First-principles data

Formula & Symmetry & Case & Theory & Remark & Result \\
\hline
elpasolite AlNaK₂F₆ & - & under biaxial strain of -1% in the (111) plane & PET-MAD-S 1.6 (machine-learned potential) & - & energy relative to the unstrained structure 0.844 meV per atom; mean in-plane normal stress in the tension-positive convention -1.020 GPa \\
cubic RbCl & Pm3̄m, No. 221 & under biaxial strain of +2.4% in the (110) plane & rSCAN & - & energy relative to the unstrained structure 3.192 meV per atom; mean in-plane normal stress in the tension-positive convention 0.827 GPa \\
rhombohedral PbSiP₂ & R3m, No. 160 & under biaxial strain of +0.8% in the (0001) plane & optB88-vdW & - & energy relative to the unstrained structure 1.239 meV per atom; mean in-plane normal stress in the tension-positive convention 0.893 GPa \\
tetragonal Sn₅SSeTe₃ & I4mm, No. 107 & (110) biaxial strain, ε∥ = +3%, ε⊥ = 0 & PBE & - & energy relative to the unstrained structure 13.11 meV per atom; mean in-plane normal stress in the tension-positive convention 2.062 GPa \\
rhombohedral Pb₂Cs₂Br₃Cl₃ & R3̄m, No. 166 & (0001) biaxial strain, ε∥ = +2%, ε⊥ = 0 & SevenNet-0 (machine-learned potential) & - & energy relative to the unstrained structure 4.290 meV per atom; mean in-plane normal stress in the tension-positive convention 0.817 GPa \\
orthorhombic Al₅Ti₃ & Pmmm, No. 47 & (001) biaxial strain, ε∥ = +3%, ε⊥ = 0 & EAM (force field) & - & energy relative to the unstrained structure 23.65 meV per atom; mean in-plane normal stress in the tension-positive convention 6.864 GPa \\
monoclinic NiCo₃Si₈ & C2/m, No. 12 & under uniaxial strain of -0.5% in the [010] direction & GFN1-xTB (tight binding) & - & energy relative to the unstrained structure 0.110 meV per atom; uniaxial stress (+ tensile, − compressive) -0.543 GPa \\
orthorhombic Ti₂HfN₃ & Immm, No. 71 & +2.4% strain along the [100] axis, no transverse cell relaxation & PET-OMat-S (machine-learned potential) & - & energy relative to the unstrained structure 7.802 meV per atom; uniaxial stress (+ tensile, − compressive) 9.908 GPa \\
trigonal Zn₃MgO₄ & P3m1, No. 156 & (0001) biaxial strain, ε∥ = -3.6%, ε⊥ = 0 & SevenNet-0 (machine-learned potential) & - & energy relative to the unstrained structure 31.85 meV per atom; mean in-plane normal stress in the tension-positive convention -12.30 GPa \\
monoclinic MoWSi₄ & P2, No. 3 & under biaxial strain of +1.5% in the (001) plane & LDA & doubtful: it includes the strain energy of another functional's geometry & energy relative to the unstrained structure 12.66 meV per atom \\
rhombohedral BiSb & R3m, No. 160 & under uniaxial strain of +4.5% in the [0001] direction & MACE-MPA-0 (machine-learned potential) & doubtful: it relaxed to a cell whose proportions differ from the given one's by over 8% & energy relative to the unstrained structure 3.565 meV per atom; uniaxial stress (+ tensile, − compressive) 0.751 GPa \\
NbW2Mo & Cmm2 & -2% biaxial strain in the (010) plane & PET-MAD-S 1.6 (machine-learned potential) & - & energy relative to the unstrained structure 14.35 meV per atom; mean in-plane normal stress in the tension-positive convention -7.142 GPa \\